Computed values

orthorhombic Au₃Bi₂Sb (space group Cmcm, #63) by r2SCAN+rVV10 => wavelength (dip in reflectance) 480 nm, reflectance (dip in reflectance) 54 %
TiCrRhGa (space group F-43m) by r2SCAN meta-GGA => wavelength (dip in reflectance) 470 nm, reflectance (dip in reflectance) 50 %
orthorhombic La₃SbAs₂ (space group Immm, #71) by r2SCAN+rVV10 => wavelength (dip in reflectance) 530 nm, reflectance (dip in reflectance) 32 %
rhombohedral Sr₂ZnSbO₆ (space group R3̄, #148) by r2SCAN meta-GGA => wavelength (dip in reflectance) 540 nm, reflectance (dip in reflectance) 2 %
rhombohedral BaPdPtZn (space group R3m, #160) by r2SCAN meta-GGA => wavelength (dip in reflectance) 540 nm, reflectance (dip in reflectance) 41 %
tetragonal HfZr₃Ag₂ (space group P4mm, #99) by r2SCAN meta-GGA => wavelength (dip in reflectance) 560 nm, reflectance (dip in reflectance) 54 %
tetragonal La₂MgPt₄Sn₃ (space group P4̄m2, #115) by r2SCAN meta-GGA => wavelength (dip in reflectance) 420 nm, reflectance (dip in reflectance) 34 %
orthorhombic NiGe₂ (nickel digermanide) (space group Cmce, #64) by r2SCAN meta-GGA => wavelength (dip in reflectance) 720 nm, reflectance (dip in reflectance) 54 %
trigonal MgZrAu₂Zn₂ (space group P3̄m1, #164) by r2SCAN meta-GGA => wavelength (dip in reflectance) 560 nm, reflectance (dip in reflectance) 45 %
BaCu2BiSb (space group P4/nmm) by r2SCAN+rVV10 => wavelength (dip in reflectance) 700 nm, reflectance (dip in reflectance) 35 %
tetragonal AgMg₂GeTe₄ (space group I4̄2m, #121) by r2SCAN+rVV10 => wavelength (dip in reflectance) 520 nm, reflectance (dip in reflectance) 21 %
hexagonal Mg₃Pd₂PtZn₃ (space group P6̄2m, #189) by r2SCAN meta-GGA => wavelength (dip in reflectance) 420 nm, reflectance (dip in reflectance) 44 %